Cu₂Pd₇ in P3̄1m | r2SCAN meta-GGA | lattice constant a 4.722 Å | lattice constant c 6.642 Å
Mo₂TaTi in P4/mmm | r2SCAN meta-GGA | lattice constant a 4.509 Å | lattice constant c 3.189 Å
Au₈Ni₄Ca in C2/m | r2SCAN meta-GGA | lattice constant a 10.39 Å | lattice constant b 8.996 Å | lattice constant c 5.220 Å
Pd₁₄MnTi in P4/mmm | r2SCAN meta-GGA | lattice constant a 5.523 Å | lattice constant c 7.801 Å